[rev-vdW-DF2 with HSE06 band edges] trigonal tellurium in P3_121, H_Te, with the pure elements as reservoirs (remark: an unsure finite-size correction; not checked against measurements): midgap formation energy = 1.16 eV, energetically most favorable charge state, Fermi level halfway between VBM and CBM = -1 e
[detailed balance with unit sticking on optB88-vdW//rev-vdW-DF2] HCOOH(ads) on Mo(110) (remark: the same calculation in rev-vdW-DF2 missed its lab check on binding energies): log10 k_des(200 °C) in s⁻¹ = -0.2, log10 k_des(300 °C) in s⁻¹ = 2.9, log10 k_des(400 °C) in s⁻¹ = 5.0
[r2SCAN on HSE06 geometries] elemental silicon, B_Si–Ga_Si complex, charge -1, spin 1/2, about C3v symmetry, nucleus: Si with 4 Si at 2.36 to 2.40 Å, 3.63 Å from the atom with the most spin, mean of 3 alike (remark: probably depends on the cell's size): spin-up minus spin-down electron count in the atom's Voronoi cell = 0.038 electrons
[HSE06 on r2SCAN+rVV10 geometries] Y,Ta:HfO2, orthorhombic Pbcn, 3.12% Y + 3.12% Ta on cation sites, stress-free, one quasi-random Hf30YTaO64 cell (remark: not checked against measurements): energy relative to the polar orthorhombic Pca2_1 phase = -7.2 meV per formula unit
[LAK on r2SCAN geometries] a-InGaZnO4 (cooling rate 270 K/ps), O atom (bonded to 1 In and 2 Ga; 3.78 Å from the defect) at an O vacancy (charge 0; the missing O was bonded to 1 In and 2 Zn; nearest metals Zn at 1.4 Å, In at 1.7 Å, Zn at 1.8 Å, In at 3.2 Å and Zn at 3.5 Å) (remark: such values missed their lab check; a learned potential made the glass; the structure isn't a minimum in HSE06; the sign means little, as η is near 1): C_Q (e²qQ/h) of ¹⁷O = 2.97 MHz
[HSE06 on r2SCAN geometries] amorphous phase of In-Ga-Zn-O with 2:3:1 cation stoichiometry, O atom (bonded to 1 In and 2 Ga; to 3 Ga without the defect; 2.52 Å from the defect) at interstitial H (charge -1; as H on metal; nearest metals Ga at 1.5 Å, Ga at 1.9 Å, Ga at 3.1 Å, Ga at 3.6 Å and In at 3.8 Å) (remark: such values missed their lab check; a learned potential made the glass; usually not the lowest form at this charge; includes a lasting rearrangement of the glass): C_Q (e²qQ/h) of ¹⁷O = 2.66 MHz
[LDA] rutile TiO2, (001) film strained 50% of the way to the lattice of RuO2, space group P42/mnm, the ideal rutile cell's axes a ≤ b, single domain at 0 K and fixed strain (remark: the same calculation in r2SCAN+rVV10 missed its lab check; functionals disagree over twofold along one direction; undoped rutile TiO2 comes out much too soft): directionally averaged static relative permittivity εr = 184, static relative permittivity along the film normal = 242, εa(0) = 155, static permittivity in the b direction = 155, static dielectric constant along c = 242
[r2SCAN+rVV10] AlN (10-10) surface, bare before adsorption, with 8.6 × 10¹⁴ H atoms/cm² adsorbed, 0.93 nm² cell: ⟨q_Bader⟩ before modification, surface Al sites taking up 1 added H = 2.43 e, mean QTAIM (Bader) atomic charge of surface Al in the modified surface, 1 added H attached = 2.45 e, average backbond length to N before the modification for surface Al bound to 1 of the added H (intact backbonds only) = 1.810 Å, dbb(Al–N), mean over intact back bonds, after modification, surface Al bonded to 1 added H = 1.900 Å